DFT results

* SnIn₂O₅ (Cmcm, orthorhombic), germanium on the indium site, on 1 of 8 sublattice sites: DFT (r2SCAN) calculated widest band gap in the vicinity of the Fermi level 1.774 eV, calculated energy gap between occupied and unoccupied states 0.000 eV
* MgCu2SiSe4 (Pmn21), Ni substituting for Cu, 1 in 8: DD-RSH-CAM calculated widest band gap in the vicinity of the Fermi level 2.465 eV, calculated energy gap between occupied and unoccupied states 2.465 eV, net magnetic moment of the simulation cell (spin only) 1 μB, maximum atom-resolved spin moment 1.022 μB
* argyrodite Li₆PO₅Cl, neutral lithium vacancy, 52-site supercell: evGW@r2SCAN (remark: doubtful) calculated widest band gap in the vicinity of the Fermi level 4.933 eV
* Sn₂Hg₂RbCs₃ (Pm, monoclinic), neutral tin vacancy (site 2 of 2), 32-site supercell: hybrid DFT (HSE06) calculated widest band gap in the vicinity of the Fermi level 0.292 eV, calculated energy gap between occupied and unoccupied states 0.000 eV
* karrooite (MgTi2O5) (Cmcm): hybrid DFT (HSE06) calculated widest band gap in the vicinity of the Fermi level 4.481 eV, calculated energy gap between occupied and unoccupied states 4.481 eV; vs lab value: band gap = 3.4 eV (pseudobrookite)
* Al₆Ga₁₀PSe₁₃S₂ (P3m1, trigonal), large pair separation: HSE06+D3(BJ) (remark: doubtful: the moment doesn't fit the electron count, so bands are partly filled on this k-mesh) calculated widest band gap in the vicinity of the Fermi level 0.615 eV, calculated energy gap between occupied and unoccupied states 0.000 eV, net magnetic moment of the simulation cell (spin only) 1.5 μB, maximum atom-resolved spin moment 0.205 μB
* AlCaAsO (P6₃mc, hexagonal), neutral oxygen vacancy, 32-site supercell: B1WC calculated widest band gap in the vicinity of the Fermi level 2.417 eV, calculated energy gap between occupied and unoccupied states 2.417 eV
* AlGa₃N₃P (Pm, monoclinic), silicon on the nitrogen site (site 1 of 3), on 1 of 12 sublattice sites: hybrid DFT (HSE06) calculated widest band gap in the vicinity of the Fermi level 0.418 eV, calculated energy gap between occupied and unoccupied states 0.418 eV, net magnetic moment of the simulation cell (spin only) 1 μB, maximum atom-resolved spin moment 0.222 μB
* UMgBa₂O₆ (Fm3̄m, cubic): DSH calculated widest band gap in the vicinity of the Fermi level 5.468 eV, calculated energy gap between occupied and unoccupied states 5.468 eV
* TaLaCa₂O₆ (R3̄, rhombohedral), neutral antisite lanthanum on the calcium sublattice, 30-site supercell: optB88-vdW calculated widest band gap in the vicinity of the Fermi level 3.479 eV, calculated energy gap between occupied and unoccupied states 0.171 eV
* PtHf₂Se₄Te₂, neutral antisite platinum on the selenium sublattice (site 3 of 4) in a sheet, 27-site supercell: hybrid DFT (HSE06) calculated widest band gap in the vicinity of the Fermi level 0.476 eV, calculated energy gap between occupied and unoccupied states 0.476 eV
* SnSrP₂O₈ (C2/m, monoclinic), titanium on the phosphorus site, on 1 of 6 sublattice sites: hybrid DFT (HSE06) calculated widest band gap in the vicinity of the Fermi level 3.354 eV, calculated energy gap between occupied and unoccupied states 2.501 eV, net magnetic moment of the simulation cell (spin only) 1 μB, maximum atom-resolved spin moment 0.815 μB; vs lab value: undoped SnSrP2O8 (phase not stated): optical gap = 3.76 eV (UV absorption edge, UV-Vis absorption)